Computed values

superlattice of alternating rutile TiO2 and GeO2 layers in the (100) orientation, 2 and 1 cation planes in turn, stress-free, space group Pnnm, the ideal rutile cell's axes by PBEsol on r2SCAN+rVV10 geometries (remark: not checked against measurements) -> mean O Born charge Z* parallel to a -2.62 e, average O Born charge Z* parallel to b -2.61 e, mean Z*_cc(O) -3.29 e
SrHfO3 (perovskite), (001) film at -3% biaxial strain, space group I4/mcm, pseudocubic axes a ≤ b by PBEsol on r2SCAN+rVV10 geometries (remark: not checked against measurements) -> mean O Born charge Z* parallel to a -2.72 e, average O Born charge Z* parallel to b -2.72 e, mean Z*_cc(O) -2.78 e
(001)-oriented SrTiO3/LaAlO3 perovskite superlattice, 3 and 1 cation planes in turn, stress-free, space group P4bm, pseudocubic axes a ≤ b by PBEsol on r2SCAN+rVV10 geometries (remark: not checked against measurements) -> mean O Born charge Z* parallel to a -3.00 e, average O Born charge Z* parallel to b -3.00 e, mean Z*_cc(O) -2.85 e
SrZrO3 (perovskite), (001) film at +2% biaxial strain, space group Pnma, pseudocubic axes a ≤ b by PBEsol on r2SCAN+rVV10 geometries (remark: not checked against measurements) -> mean O Born charge Z* parallel to a -2.80 e, average O Born charge Z* parallel to b -2.80 e, mean Z*_cc(O) -2.83 e
NaCl-type MgO with 4 Be substituted for Mg per 16 formula units, one quasi-random cell, (001) film at +2% biaxial strain, space group P1, pseudocubic axes a ≤ b by PBEsol on r2SCAN+rVV10 geometries (remark: not checked against measurements) -> mean O Born charge Z* parallel to a -1.95 e, average O Born charge Z* parallel to b -1.95 e, mean Z*_cc(O) -1.94 e
rutile-phase TiO2 containing 2 La in place of Ti and 2 Cl in place of O per 8 formula units, lowest arrangement found, stress-free, space group P1, the ideal rutile cell's axes a ≤ b by PBEsol on r2SCAN+rVV10 geometries (remark: not checked against measurements; the rutile cell is probably only metastable; the rutile cell is partly reconstructed) -> mean O Born charge Z* parallel to a -2.61 e, average O Born charge Z* parallel to b -2.61 e, mean Z*_cc(O) -2.89 e, mean Cl Born charge Z* parallel to a -1.18 e, average Cl Born charge Z* parallel to b -1.18 e, mean Z*_cc(Cl) -1.57 e
NaCl-type MgO–CaO superlattice with (111) orientation, 1 and 1 cation planes in turn, stress-free, space group R-3m, pseudocubic axes a ≤ b ≤ c by PBEsol on r2SCAN+rVV10 geometries (remark: not checked against measurements) -> mean O Born charge Z* parallel to a -2.20 e, average O Born charge Z* parallel to b -2.20 e, mean Z*_cc(O) -2.20 e
In-doped, O-deficient anatase TiO2 (2 In_Ti + 1 V_O in 16 f.u.), lowest arrangement found, stress-free, space group Pm, the ideal anatase cell's axes a ≤ b by PBEsol on r2SCAN+rVV10 geometries (remark: not checked against measurements) -> mean O Born charge Z* parallel to a -2.92 e, average O Born charge Z* parallel to b -3.10 e, mean Z*_cc(O) -2.71 e